{"formula": "gas-phase formation of Ta(CH3S)(CH3)3Cl and HCl from Ta(CH3)3Cl2 and CH3SH by protonolysis", "xc": "ωB97M-V//ωB97X-D3(BJ)", "remark": "this method missed its lab check on activation energies", "singlet TS enthalpy relative to isolated reactants (T = 298 K) [kJ/mol]": 74.7}